Calculated properties

1. a 5-atom Nb cluster on bare GaAs(110), lowest form found, unreacted with the surface: r2SCAN+rVV10 (remark: this method missed its lab check; an atom lies within the surface; a much lower form counts as reacted only by a slightly stretched bond; a larger cell may hold a lower, longer shape; rests on an intact structure that is metastable against reacting with the surface) energy to detach one atom as an isolated adatom 2.06 eV
2. the reaction CuCl* → Cu* + Cl* on Al-terminated θ-CuAl2(001) precovered with 19.2 H per nm², 1.46 nm² cell: harmonic transition-state theory on RPBE//rev-vdW-DF2 (remark: the barrier may be too high, as the path starts above the reactants' lowest state; the saddle has no imaginary mode on a rigid slab; the surface itself rearranges; the layer rearranges into a higher form than its reference, and a lower one may exist; the saddle is mainly another motion than the bond's breaking) log10 of the forward rate constant in s⁻¹ (200 °C) 3.4, log10 of the forward rate constant in s⁻¹ (300 °C) 4.9, log10 of the forward rate constant in s⁻¹ (400 °C) 6.0, log10 of the reaction probability per collision from the gas (300 °C, if the layer doesn't block it) 0.0
3. gaseous GeCl2(NEtMe), name: dichloro(ethylmethylamido)germanium: binary-encounter-Bethe (BEB) theory on G0W0 levels//ωB97X-D3(BJ) (remark: this method missed its lab check) peak total electron-impact ionization cross section 21.5 Å²
4. Ni (Fm-3m), (465) surface, unreconstructed, vicinal to (111): GGA-PBEsol (remark: not checked against measurements) work function 4.98 eV; vs measured: Ni (Fm-3m): work function 5.01 eV (outgassed surface, photoelectric threshold)
5. gas-phase protolysis SiH3N(CH3)2 + CH3C(O)OH → SiH2(N(CH3)2)(OC(CH3)(O)) + H2: CCSD(T)//ωB97X-D3(BJ) (remark: the same calculation in ωB97M-V missed its lab check on activation energies) activation enthalpy at 298 K (from separated reactants, singlet path) 77.1 kJ/mol
6. hafnium zirconate (Pc, No. 7), La_Hf–C_O, polar ortho. phase, Hf and Zr (001) planes stacked alternately, O site of coordination number 4, net charge -1, C1 defect symmetry: HSE06 at r2SCAN's lattice bond length C-O (at the defect) 1.537 Å
7. hydroxyl-terminated hexagonal La2O3(0001) with a surface OH density of 10.0 nm⁻², O atom (in C3H7AlO; bonded to C and Al) of the adsorbed product of the step O-H* + O-AlMe(OiPr)* → (O)2Al(OiPr)* + CH4 (earlier: AlMe2(OiPr) monomer binds at O-H and loses Me as CH4), coverage = 0.83/nm2: r2SCAN ΔSCF on r2SCAN+rVV10 geometries (remark: not checked against measurements; one of several forms of this termination; the surface is metastable, as it has a lower form; the product may have lower forms) initial-state part of the O 1s shift (relative to O bonded to C and Al in gaseous AlMe2(OiPr)) -0.89 eV
8. bare monoclinic ZrO2(-111) slab, recoil ejection of Zr from the surface, Zr atom 0.90 Å below the topmost atom, with 6 Zr-O bonds to the surface, 18.23 eV recoil along the outward surface normal, 1.33 nm² cell, 0 K, single trajectory: r2SCAN molecular dynamics angle of its flight from the normal (as the ZrO2 comes clear) 33 degrees, kinetic energy of its lateral motion (as the ZrO2 comes clear) 0.33 eV, kinetic energy of its rotation and vibration (as the ZrO2 comes clear) 1.29 eV, kinetic energy of the slab (as the ZrO2 comes clear) 2.48 eV, largest displacement in the slab (as the ZrO2 comes clear) 0.86 Å
9. α-cristobalite SiO2(101) with a single-silanol density of 4.9 nm⁻², band of the antisymmetric Ru-C stretch of C bonded to O and Ru (one mode per cell) at the reacting site after the step O-H* + RuCpEt(CO)2 → O-Ru(C5H5)(CO)2* + C2H6, 1.6 nm² surface cell: GGA-PBEsol (remark: such values missed their lab check in r2SCAN+rVV10; the product may have lower forms) harmonic wavenumber 508 cm-1
10. Si(100)-(2×1) with one Br on each dimer atom and adsorbed HBr, undissociated, 0.85 molecules/nm²: r2SCAN+rVV10 shortest nonbonded distance from adsorbate H to surface Br 2.99 Å, largest change in Br-H bond length on adsorption 0.005 Å
11. V_N defect in the interface region of Al2O3 on Al0.25Ga0.75N(0001), depth 0.9 Å in Al0.25Ga0.75N, interface 2 = N-polar (000-1) Al0.25Ga0.75N meeting Al2O3, 1 Al + 3 Ga nearest neighbours: HSE (remark: one site in one model; this method missed its lab check) effective correlation energy U (charge +1) 2.66 eV, effective correlation energy U (charge 0) 0.39 eV
12. aluminum silicate model compound Si(OH)3-OAl(OH)2(H2O) undergoing Si–O cleavage by H3PO4 in aqueous medium, 3 additional explicit water molecules, 1 M etchant, associative mechanism: ωB97M-V/C-PCM//B3LYP-D4 (remark: this method missed its lab check; the metal has fewer neighbors than in many solids, so may react far more easily than its film; the metal may hold too few waters; forms with a further bridge, which can be much lower, were left out) Gibbs energy barrier at 25 °C (largest rise from the reactants or any minimum reached first) 48.8 kJ/mol, log10 of the Eyring rate per bond in s⁻¹ (25 °C, 1 mol/L of etchant) 4.3